Simulation summary

NiAgRuCu2Al5 (Cm) | r2SCAN meta-GGA | mean distance from Ag to its 10 nearest neighbours 2.725 Å | mean distance from Ru to its 10 nearest neighbours 2.616 Å